First-principles data

| compound | case | functional | nearest-neighbour distance from the molecule's N to surface W [Å] | max. Δd/d0 of the molecule's Si-N bonds on adsorption [%] | Bader charge of the adsorbate [e] |
|---|---|---|---|---|---|
| bare W(110) | bis(dimethylamino)dimethylsilane adsorbed, 1.13 nm² cell | r2SCAN+rVV10 | 2.38 | 5 | -0.11 |